First-principles data

* Rb₅AsS₄Br₂ (120) (Amm2): r2SCAN+rVV10 surface energy γ 0.27 J m-2
* CuGaGeTe₄ (100) (I4̄): r2SCAN surface energy γ 0.34 J m-2
* SrCu₃As₂ (111) (C2/m): r2SCAN surface energy γ 0.68 J m-2
* Sr₈P₅I (121) (I4̄): r2SCAN+rVV10 (remark: may be polar) surface energy γ 0.80 J m-2
* Th₂Au₃Al₄Si₂ (041) (Cmmm): r2SCAN surface energy γ 1.55 J m-2
* Zr₃GeO₈ (100) (I4̄2m): r2SCAN surface energy γ 1.57 J m-2
* CaCo2O4 (Pnma), (101) surface, no spin: r2SCAN surface energy γ 2.09 J m-2
* Mg₃MnRh₄ (102) (Pmmm): r2SCAN surface energy γ 2.03 J m-2
* Fe₈Si (310) (I4/mmm): r2SCAN surface energy γ 2.35 J m-2
* AgCd₂GaSe₂S₂ (010) (Cm): r2SCAN+rVV10 surface energy γ 0.35 J m-2
* Ti₃W₁₃ (031) (Amm2): r2SCAN surface energy γ 3.53 J m-2
* HfPdCu (I4mm), (103) surface: r2SCAN surface energy γ 2.16 J m-2